Computed values

Rb3Pm2ScTe6 (C2/m) by r²SCAN+rVV10 → effective mass of electrons 0.58 m_e
AgSbSe2 (C2/c) by r2SCAN meta-GGA → Sb–Se nearest-neighbor distance 2.62 Å, Ag–Se nearest-neighbor distance 2.83 Å